DFT results

formula  system  method  minimum principal value of the onsite force-constant tensor Φii of the silicon atom [eV/Å²]  intermediate principal value of the onsite force-constant tensor Φii of the silicon atom [eV/Å²]  on-site force constant of Si along the stiffest direction [eV/Å²]
gallium nitride  interstitial Si atom (Si_i), q = +4  GGA-PBEsol  25.6  26.0  38.1